Hf2ReIr [Fm-3m], (211) surface by r²SCAN => surface energy γ 2.97 J/m²